Computed values

We ran GGA-PBE on C [Fd3̄m] ([001] axis strained uniaxially by -2%) and found that its lowest optical phonon at the zone centre (negative if imaginary) is 1308 cm⁻¹.

When the Ru-Cu compound Ru₂Cu [P4/mmm] is calculated with GGA-PBEsol, the density of states within about 0.2 eV of the Fermi level is 1.512 states/eV per atom and the mean Fermi velocity is 3.769 10⁵ m/s.

We ran GFN1-xTB (tight binding) on Cu₃Cl₂Br [I4/mmm] and found that its hole mass (harmonic mean over directions) is 1.503 m_e, its shear modulus (Hill average) is 24.05 GPa, its Young's modulus (Hill average) is 65.40 GPa, its elastic constant C11 is 108.6 GPa and its elastic constant C12 is 69.74 GPa.

We ran r²SCAN on GeC₃O₈ [C2] ([100] axis strained uniaxially by +3%) and found that its longest distance from C to its first shell of neighbours is 1.477 Å and its mean transverse strain is -0.710 %.